Calculated properties

We ran r²SCAN on the (01-18) surface of NaZr2O2 (R-3m) and found that its work function is 2.4 eV.